## Ca-Ti co-doped h-BN-like AlN (16.7% Ca, 16.7% Ti of cation sites), constrained to be planar, 0% biaxial strain relative to the wurtzite phase's (0001) plane, one Al$_{32}$Ca$_8$Ti$_8$N$_{48}$ SQS cell
r²SCAN+rVV10 results
ECN of N: 3.3
mean bond distance of N to its bonded neighbours: 1.880 angstrom

## Be-Ti co-doped h-BN-like GaN (8.33% Be, 8.33% Ti of cation sites), constrained to be planar, zero external stress, random alloy modelled by one Ga$_{40}$Be$_4$Ti$_4$N$_{48}$ SQS
r²SCAN+rVV10 results
ECN of N: 3.4
mean bond distance of N to its bonded neighbours: 1.911 angstrom

## ZB Al$_{0.75}$Sc$_{0.25}$N:Hf,C (2.08% of cations replaced by Hf, 2.08% of anions by C), zero external stress, random alloy modelled by one Al$_{35}$Sc$_{12}$HfCN$_{47}$ SQS
r²SCAN+rVV10 results
ECN of N: 3.9
mean bond distance of N to its bonded neighbours: 1.940 angstrom
ECN of C: 4.0
mean bond distance of C to its bonded neighbours: 1.993 angstrom

## GaN (wurtzite), Be content 4.17% and Ge content 4.17% of cation sites, zero external stress, random alloy modelled by one Ga$_{44}$Be$_2$Ge$_2$N$_{48}$ SQS
r²SCAN+rVV10 results
ECN of N: 4.0
mean bond distance of N to its bonded neighbours: 1.932 angstrom

## GaN in the NaCl (B1) structure containing 2.08% lithium and 4.17% silicon on the metal sites, zero external stress, random alloy modelled by one Ga$_{45}$Si$_2$LiN$_{48}$ SQS
r²SCAN+rVV10 results
ECN of N: 5.9
mean bond distance of N to its bonded neighbours: 2.092 angstrom

## sphalerite-structure AlN:(Mg,Sn) with 8.33 at.% Mg and 8.33 at.% Sn relative to all cations, zero external stress, random alloy modelled by one Al$_{40}$Mg$_4$Sn$_4$N$_{48}$ SQS
r²SCAN+rVV10 results
ECN of N: 3.9
mean bond distance of N to its bonded neighbours: 1.914 angstrom

## layered hexagonal (held flat) AlN with Li on 8.33% of the cation sites and Si on 16.7% of the cation sites, stress-free, one quasi-random Al36Si8Li4N48 cell
r²SCAN+rVV10 results
ECN of N: 4.5
mean bond distance of N to its bonded neighbours: 1.917 angstrom

## layered hexagonal (held flat) Al0.75Sc0.25N with Si on 6.25% of the cation sites and compensating vacancies on 2.08% of the cation sites, clamped to the wurtzite phase's (0001) plane at -3% biaxial strain, one quasi-random Al32Sc12Si3N48 cell
r²SCAN+rVV10 results
ECN of N: 3.0
mean bond distance of N to its bonded neighbours: 1.805 angstrom

## sphalerite-structure GaN:(Sr,Ge) with 12.5 at.% Sr and 12.5 at.% Ge relative to all cations, zero external stress, random alloy modelled by one Ga$_{36}$Sr$_6$Ge$_6$N$_{48}$ SQS
r²SCAN+rVV10 results
ECN of N: 3.5
mean bond distance of N to its bonded neighbours: 1.948 angstrom